Task: estimate the HSE06@PBE result for Al6Sb5As in Pm, no. 6 (uniaxially strained by -1.5% along [100]).
Answer: theoretical E_g 1.25 eV

Task: estimate the HSE06@PBE result for spinel zinc gallium oxide (+3.6% [111] uniaxial strain, lateral dimensions fixed).
Answer: theoretical E_g 3.91 eV

Q: What does HSE06 give for Zn2SSe in P3m1, no. 156 (+2% (0001) biaxial strain)?
A: The theoretical E_g is 2.39 eV.

Q: What does PBE give for SnGeSiN4 in Pm (-2% biaxial strain in the (001) plane)?
A: The theoretical E_g is 1.55 eV.

Q: What does vdW-DF give for Ga6Au4Rb in P-6m2, no. 187?
A: The theoretical E_g is 0.00 eV.

Q: What does HSE06 give for copper monochloride in P4/nmm, no. 129?
A: The theoretical E_g is 2.18 eV.
Experimentally, CuCl (F-43m) has a band gap of 3.4 eV (direct).

Task: estimate the LDA result for 3R-niobium(IV) selenide.
Answer: theoretical E_g 0.00 eV
In the lab, NbSe2 (trigonal prismatic polymorph) shows a band gap of 0 eV (a metal, no gap).

Q: What does HSE06 give for VTiW2O8 in Immm, no. 71 (ε_biax = +2.4% in the (001) plane, all other strains zero) (remark: not the ground state)?
A: The theoretical E_g is 0.00 eV.

Q: What does MS2 give for CdBr2 in P63mc?
A: The theoretical E_g is 3.37 eV.
As measured, CdBr2 (R-3m) has a band gap of 4.5 eV.

Task: estimate the PBEsol result for GaB5As6 in Pmm2 (remark: doubtful: the gap is so narrow that the bands may be crossed or inverted).
Answer: theoretical E_g 0.14 eV

Q: What does GLLB-SC give for Pb4SSe2Te in C2/m, no. 12 (+2% [010] uniaxial strain, lateral dimensions fixed)?
A: The theoretical E_g is 0.96 eV.

Task: estimate the PBE0 result for 2H-aluminium nitride.
Answer: theoretical E_g 6.27 eV
When AlN (P63mc) is measured, the band gap is 6.1 eV (direct).

Q: What does LDA (VWN) give for Ti5Nb in Pmmm (-2.4% biaxial strain in the (010) plane)?
A: The theoretical E_g is 0.00 eV.

Q: What does optB88-vdW give for Sn2GeTe3 in P-3m1, no. 164 (uniaxially strained by +2.4% along [1-100])?
A: The theoretical E_g is 0.00 eV.

Task: estimate the PW91 result for GaInPAs in Pmm2, no. 25 (-0.5% (100) biaxial strain) (remark: doubtful: the gap is so narrow that the bands may be crossed or inverted).
Answer: theoretical E_g 0.11 eV

Q: What does PBEsol give for lithium zinc orthophosphate in I-4, no. 82?
A: The theoretical E_g is 4.19 eV.

Task: estimate the PBEsol result for CoRh in R-3m, no. 166 (-2% (11-20) biaxial strain).
Answer: theoretical E_g 0.00 eV

Task: estimate the HSE06 result for ZrSnO4 in Cmmm (-2% biaxial strain in the (010) plane).
Answer: theoretical E_g 4.19 eV

Task: estimate the PBE result for NbTi2N2 in R3m, no. 160.
Answer: theoretical E_g 0.00 eV

Q: What does optB88-vdW give for GeSiC2 in R3m, no. 160 (lattice fixed to that of SnSiC2)?
A: The theoretical E_g is 1.63 eV.

Q: What does GFN1-xTB (tight binding) give for Mo2WNbS8 in Pmm2, no. 25 (uniaxially strained by -2% along [100])?
A: The theoretical E_g is 0.00 eV.

Q: What does LAK give for rock-salt barium monoselenide (under 1 GPa pressure)?
A: The theoretical E_g is 2.45 eV.
When BaSe (Fm-3m) at ambient pressure is measured, the band gap is 3.7 eV.

Q: What does PBE give for GeSi2O6 in C2, no. 5 (uniaxially strained by -2.4% along [001])?
A: The theoretical E_g is 4.57 eV.

Q: What does PBE give for Ni6FeMn in P4/mmm, no. 123 (+3.6% (110) biaxial strain)?
A: The theoretical E_g is 0.00 eV.